compound & system & theory & remark & result \\
\hline
Mo(110) (clean surface) & ordered monolayer of the phosphonic acid C18H39O3P (R-PO(OH)2 → RPO3* + H2, R = octadecyl), molecular coverage 4.77 nm⁻², 1 per periodic cell & BEEF-vdW on rev-vdW-DF2 geometries & this kind of calculation missed its lab check; such changes were mostly too negative & work function shift relative to the uncoated surface -1.11 eV \\
pristine (0001) face of the α polymorph of Al₂O₃ & ordered monolayer of the thiol C6H5F9S (R-SH → RS* + H*, R = 1H,1H,2H,2H-perfluorohexyl, H* on a surface anion), molecular coverage 2.04 nm⁻², 2 per periodic cell & BEEF-vdW on rev-vdW-DF2 geometries & this kind of calculation missed its lab check; such changes were mostly too negative & ΔWF upon coating (vacuum-level offset, band bending not included) 0.23 eV \\